Simulation summary

| Formula | System | Functional | Remark | Result |
|---|---|---|---|---|
| O-substituted BP (F-43m, P-site dopant fraction 3.12%, dopant concentration 1.3×10²¹ cm⁻³) | periodic array of neutral dopants, at the undoped r2SCAN lattice, site symmetry 3m, no spin-orbit coupling | r2SCAN | not checked against measurements | dopant scattering potential for electrons (rms matrix element times cell volume, between states 0.69 Å⁻¹ apart and 0.04 eV from the band edge) 93 eV Å³ |
| hexagonal 2H-WSe₂ (P63/mmc) with Se sites 2.08% occupied by Te (6.7×10²⁰ dopants/cm³) | bulk layered crystal, periodic array of neutral dopants, at the undoped r2SCAN+rVV10 lattice, no spin-orbit coupling | HSE06 on r²SCAN+rVV10 geometries | not checked against measurements | dopant scattering potential for electrons (rms matrix element times cell volume, between states 0.64 Å⁻¹ apart and 0.01 eV from the band edge) 16 eV Å³ |
| Zn2SnO4 (P4122) with Ta on 12.5% of the Sn sites (1.5×10²¹ cm⁻³) | periodic array of neutral dopants, at the undoped r2SCAN lattice, no spin-orbit coupling | LAK on r²SCAN geometries | not checked against measurements | dopant scattering potential for electrons (rms matrix element times cell volume, between states 0.81 Å⁻¹ apart and 1.69 eV from the band edge) 41 eV Å³ |
| α-Ga₂O₃:Zr (R-3c) with Zr_Ga on 3.12% of Ga sites, 1.3×10²¹ cm⁻³ | periodic array of neutral dopants, at the undoped r2SCAN lattice, no spin-orbit coupling | r2SCAN | not checked against measurements | dopant scattering potential for electrons (rms matrix element times cell volume, between states 0.70 Å⁻¹ apart and 1.31 eV from the band edge) 42 eV Å³ |
| anatase-phase TiO₂ (space group I41/amd) with 3.12% of the Ti atoms replaced by Ge (9.1×10²⁰ cm⁻³) | periodic array of neutral dopants, at the undoped r2SCAN lattice, no spin-orbit coupling | r2SCAN | not checked against measurements | dopant scattering potential for electrons (rms matrix element times cell volume, between states 0.66 Å⁻¹ apart and 0.12 eV from the band edge) 46 eV Å³ |
| BP (F-43m) with Sn on 1.56% of the B sites (6.7×10²⁰ cm⁻³) | periodic array of neutral dopants, at the undoped r2SCAN lattice, no spin-orbit coupling | LAK on r²SCAN geometries | not checked against measurements | dopant scattering potential for electrons (rms matrix element times cell volume, between states 0.69 Å⁻¹ apart and 0.04 eV from the band edge) 3 eV Å³ |
| MgZnO₂:Ce (space group Pmc2₁) with Ce substituting 6.25% of Zn, [Ce_Zn] = 1.3×10²¹ cm⁻³ | ordered alloy, periodic array of neutral dopants, at the undoped r2SCAN lattice, no spin-orbit coupling | LAK on r²SCAN geometries | not checked against measurements | dopant scattering potential for electrons (rms matrix element times cell volume, between states 0.74 Å⁻¹ apart and 1.26 eV from the band edge) 41 eV Å³ |
| wz-CdSe (P6_3mc) with I substituting on 6.25% of the Se sites, 1.1×10²¹ cm⁻³ | periodic array of neutral dopants, at the undoped r2SCAN+rVV10 lattice, no spin-orbit coupling | r2SCAN | not checked against measurements | dopant scattering potential for electrons (rms matrix element times cell volume, between states 0.45 Å⁻¹ apart and 0.98 eV from the band edge) 9 eV Å³ |
| yttrium-doped R3m InGaZnO₄ with a dopant concentration of 1.4×10²¹ cm⁻³ (11.1% of the gallium sites) | crystal with Ga and Zn in separate layers, periodic array of neutral dopants, at the undoped r2SCAN lattice, no spin-orbit coupling | LAK on r²SCAN geometries | not checked against measurements | dopant scattering potential for electrons (rms matrix element times cell volume, between states 0.73 Å⁻¹ apart and 1.51 eV from the band edge) 51 eV Å³ |
| ZnO (P63mc) with Bi on 1.39% of the Zn sites (5.9×10²⁰ cm⁻³) | periodic array of neutral dopants, at the undoped r2SCAN lattice, no spin-orbit coupling | TASK on r²SCAN geometries | not checked against measurements | dopant scattering potential for electrons (rms matrix element times cell volume, between states 0.40 Å⁻¹ apart and 0.54 eV from the band edge) 140 eV Å³ |
| Si (Fd-3m) with Mn on 1.56% of the Si sites (7.7×10²⁰ cm⁻³) | periodic array of neutral dopants, at the undoped r2SCAN lattice, site symmetry -43m, no spin-orbit coupling | LAK on r²SCAN geometries | not checked against measurements | dopant scattering potential for electrons (rms matrix element times cell volume, between states 0.58 Å⁻¹ apart and 0.04 eV from the band edge) 23 eV Å³ |
| 2H-WSe2 (P63/mmc) with Te on 6.25% of the Se sites (2.0×10²¹ cm⁻³) | bulk layered crystal, periodic array of neutral dopants, at the undoped r2SCAN+rVV10 lattice, no spin-orbit coupling | HSE06 on r²SCAN+rVV10 geometries | not checked against measurements | dopant scattering potential for electrons (rms matrix element times cell volume, between states 1.10 Å⁻¹ apart and 0.03 eV from the band edge) 13 eV Å³ |
| β-Ga2O3 (C2/m) with Re on 4.17% of the Ga sites (1.6×10²¹ cm⁻³) | periodic array of neutral dopants, site beside 6 O, at the undoped r2SCAN lattice, site symmetry m, no spin-orbit coupling | r2SCAN | not checked against measurements; dopant states pin the Fermi level, so the carrier count is an estimate | dopant scattering potential for electrons (rms matrix element times cell volume, between states 0.67 Å⁻¹ apart and 1.21 eV from the band edge) 42 eV Å³ |
| 2H-WSe₂ (space group P63/mmc) doped with 2.0×10²¹ cm⁻³ sulfur occupying 6.25% of the selenium sites | bulk layered crystal, periodic array of neutral dopants, at the undoped r2SCAN+rVV10 lattice, no spin-orbit coupling | r²SCAN on r²SCAN+rVV10 geometries | not checked against measurements | dopant scattering potential for electrons (rms matrix element times cell volume, between states 1.10 Å⁻¹ apart and 0.03 eV from the band edge) 3 eV Å³ |
| Tl-doped GaAs (F-43m, 3.4×10²⁰ cm⁻³, 1.56% of Ga sites substituted) | periodic array of neutral dopants, at the undoped r2SCAN lattice, no spin-orbit coupling | LAK on r²SCAN geometries | not checked against measurements | dopant scattering potential for electrons (rms matrix element times cell volume, between states 0.96 Å⁻¹ apart and 0.43 eV from the band edge) 10 eV Å³ |
| Si₃Ge (P-4m2) doped with tin to 3.8×10²⁰ cm⁻³ (1.04% of the silicon sites) | ordered alloy, periodic array of neutral dopants, site beside 2 Si and 2 Ge, at the undoped r2SCAN lattice, site symmetry mm2, no spin-orbit coupling | r2SCAN | not checked against measurements; another form is close in energy, and other methods may prefer it | dopant scattering potential for electrons (rms matrix element times cell volume, between states 0.57 Å⁻¹ apart and 0.21 eV from the band edge) 19 eV Å³ |
| InGaZnO4 (R3m) with Lu on 6.25% of the Ga sites (7.7×10²⁰ cm⁻³) | crystal with Ga and Zn in separate layers, periodic array of neutral dopants, at the undoped r2SCAN lattice, no spin-orbit coupling | LAK on r²SCAN geometries | not checked against measurements | dopant scattering potential for electrons (rms matrix element times cell volume, between states 0.60 Å⁻¹ apart and 1.09 eV from the band edge) 39 eV Å³ |
| wurtzite-phase CdS (P6_3mc) with an Cl concentration of 2.8×10²⁰ cm⁻³ (1.39% of the S sites) | periodic array of neutral dopants, at the undoped r2SCAN+rVV10 lattice, no spin-orbit coupling | TASK on r²SCAN geometries | not checked against measurements | dopant scattering potential for electrons (rms matrix element times cell volume, between states 0.31 Å⁻¹ apart and 0.46 eV from the band edge) 180 eV Å³ |
| rutile GeO2 (P42/mnm) with Hf on 2.08% of the Ge sites (7.5×10²⁰ cm⁻³) | periodic array of neutral dopants, at the undoped r2SCAN lattice, no spin-orbit coupling | TASK on r²SCAN geometries | not checked against measurements | dopant scattering potential for electrons (rms matrix element times cell volume, between states 0.62 Å⁻¹ apart and 1.07 eV from the band edge) 16 eV Å³ |
| B-doped GaAs (F-43m, 6.9×10²⁰ cm⁻³, 3.12% of Ga sites substituted) | periodic array of neutral dopants, at the undoped r2SCAN lattice, no spin-orbit coupling | HSE06 on r²SCAN geometries | not checked against measurements | dopant scattering potential for electrons (rms matrix element times cell volume, between states 0.96 Å⁻¹ apart and 0.42 eV from the band edge) 88 eV Å³ |
| Cl-doped ZnSe (F-43m, 6.9×10²⁰ cm⁻³, 3.12% of Se sites substituted) | periodic array of neutral dopants, at the undoped r2SCAN lattice, no spin-orbit coupling | LAK on r²SCAN geometries | not checked against measurements | dopant scattering potential for electrons (rms matrix element times cell volume, between states 0.55 Å⁻¹ apart and 1.38 eV from the band edge) 56 eV Å³ |
| anatase-phase TiO₂ (space group I41/amd) with 1.56% of the Ti atoms replaced by Hf (4.6×10²⁰ cm⁻³) | periodic array of neutral dopants, at the undoped r2SCAN lattice, no spin-orbit coupling | r2SCAN | not checked against measurements | dopant scattering potential for electrons (rms matrix element times cell volume, between states 0.66 Å⁻¹ apart and 0.12 eV from the band edge) 38 eV Å³ |
| R3m γ-InSe with 3.12% Br_Se (Br concentration 5.3×10²⁰ cm⁻³) | bulk layered crystal, periodic array of neutral dopants, site beside 3 In (in its layer's upper half, along z), at the undoped r2SCAN+rVV10 lattice, site symmetry 3m, no spin-orbit coupling | HSE06 on r²SCAN+rVV10 geometries | not checked against measurements; another form is close in energy, and other methods may prefer it | dopant scattering potential for electrons (rms matrix element times cell volume, between states 0.94 Å⁻¹ apart and 0.76 eV from the band edge) 80 eV Å³ |
| substitutionally In-doped MgZnO₂ (Pmc21), In_Mg on 3.12% of the Mg sites, 6.6×10²⁰ cm⁻³ | ordered alloy, periodic array of neutral dopants, at the undoped r2SCAN lattice, no spin-orbit coupling | LAK on r²SCAN geometries | not checked against measurements | dopant scattering potential for electrons (rms matrix element times cell volume, between states 0.56 Å⁻¹ apart and 0.78 eV from the band edge) 260 eV Å³ |
| anatase-phase TiO₂ (space group I41/amd) with 0.781% of the O atoms replaced by Cl (4.6×10²⁰ cm⁻³) | periodic array of neutral dopants, at the undoped r2SCAN lattice, site symmetry m, no spin-orbit coupling | r2SCAN | not checked against measurements; another form is close in energy, and other methods may prefer it | dopant scattering potential for electrons (rms matrix element times cell volume, between states 0.66 Å⁻¹ apart and 0.12 eV from the band edge) 30 eV Å³ |
| Zn₂SnO₄ (P₄₁₂₂) with Hf/(Hf+Sn) = 6.25% (7.7×10²⁰ cm⁻³) | periodic array of neutral dopants, at the undoped r2SCAN lattice, no spin-orbit coupling | LAK on r²SCAN geometries | not checked against measurements | dopant scattering potential for electrons (rms matrix element times cell volume, between states 0.63 Å⁻¹ apart and 1.11 eV from the band edge) 49 eV Å³ |
| wurtzite CdS (P63mc) with Ga on 1.39% of the Cd sites (2.8×10²⁰ cm⁻³) | periodic array of neutral dopants, at the undoped r2SCAN+rVV10 lattice, no spin-orbit coupling | LAK on r²SCAN geometries | not checked against measurements | dopant scattering potential for electrons (rms matrix element times cell volume, between states 0.31 Å⁻¹ apart and 0.46 eV from the band edge) 210 eV Å³ |
| rutile GeO₂:Zr (P42/mnm) with Zr_Ge on 2.08% of Ge sites, 7.5×10²⁰ cm⁻³ | periodic array of neutral dopants, at the undoped r2SCAN lattice, no spin-orbit coupling | LAK on r²SCAN geometries | not checked against measurements | dopant scattering potential for electrons (rms matrix element times cell volume, between states 0.62 Å⁻¹ apart and 1.07 eV from the band edge) 12 eV Å³ |
| monoclinic β polymorph of Ga₂O₃ (C2/m) with O-site I doping (site fraction 5.56%, dopant density 3.2×10²¹/cm³) | periodic array of neutral dopants, site beside 3 Ga (1 of them tetrahedral), at the undoped r2SCAN lattice, no spin-orbit coupling | r2SCAN | not checked against measurements | dopant scattering potential for electrons (rms matrix element times cell volume, between states 0.87 Å⁻¹ apart and 1.74 eV from the band edge) 69 eV Å³ |
| cubic BN (F-43m) doped with S on 1.56% of the N sites (1.3×10²¹ cm⁻³) | periodic array of neutral dopants, at the undoped r2SCAN lattice, no spin-orbit coupling | LAK on r²SCAN geometries | not checked against measurements | dopant scattering potential for electrons (rms matrix element times cell volume, between states 1.74 Å⁻¹ apart and 0.00 eV from the band edge) 11 eV Å³ |
| InGaZnO₄ (R3m) doped with antimony to 4.9×10²⁰ atoms/cm³ (4% of the zinc sites) | crystal with Ga and Zn in separate layers, periodic array of neutral dopants, at the undoped r2SCAN lattice, site symmetry m, no spin-orbit coupling | TASK on r²SCAN geometries | not checked against measurements | dopant scattering potential for electrons (rms matrix element times cell volume, between states 0.50 Å⁻¹ apart and 0.80 eV from the band edge) 130 eV Å³ |
| manganese-doped R3m InGaZnO₄ with a dopant concentration of 1.4×10²¹ cm⁻³ (11.1% of the zinc sites) | crystal with Ga and Zn in separate layers, periodic array of neutral dopants, at the undoped r2SCAN lattice, no spin-orbit coupling | HSE06 on r²SCAN geometries | not checked against measurements | dopant scattering potential for electrons (rms matrix element times cell volume, between states 0.73 Å⁻¹ apart and 1.51 eV from the band edge) 13 eV Å³ |